DFT results

At the r2SCAN meta-GGA level, Ca2RhH5 (space group I4mm) shows a density of 3.35 g/cm³, an energy above competing phases of -10 meV/atom and a cohesive energy of 3.34 eV/atom. In the lab, Ca2RhH5 (fluorite-type metal lattice, Fm-3m) shows a density of 3.4 g/cm³. At the r2SCAN meta-GGA level, Pd2AgH2 (space group I4/mmm) shows a density of 10.30 g/cm³, an energy above competing phases of 26 meV/atom, a cohesive energy of 3.22 eV/atom and a states at Fermi level of 0.17 per eV per atom. At the r²SCAN+rVV10 level, PtCuBi (space group F-43m) shows a density of 12.74 g/cm³, an energy above competing phases of 197 meV/atom, a cohesive energy of 4.29 eV/atom and a states at Fermi level of 0.39 per eV per atom. At the r2SCAN meta-GGA level, CeInNSe2 (space group P4/nmm) shows a density of 6.47 g/cm³, an energy above competing phases of 31 meV/atom and a cohesive energy of 4.52 eV/atom. According to r2SCAN meta-GGA, RbBr3 (space group Pnma) has a density of 3.74 g/cm³, an energy above competing phases of -37 meV/atom and a cohesive energy of 2.25 eV/atom. According to r²SCAN+rVV10, Rb3Tl5 (space group C2/c) has a density of 6.85 g/cm³, an energy above competing phases of 37 meV/atom, a cohesive energy of 1.91 eV/atom and a states at Fermi level of 0.29 per eV per atom. At the r2SCAN meta-GGA level, CuPaCl6 (space group R3) shows a density of 3.90 g/cm³, an energy above competing phases of -1 meV/atom and a cohesive energy of 4.00 eV/atom. According to r2SCAN meta-GGA, TbSc4S5 (space group P63/mmc) has a density of 4.45 g/cm³, an energy above competing phases of 43 meV/atom and a states at Fermi level of 0.47 per eV per atom.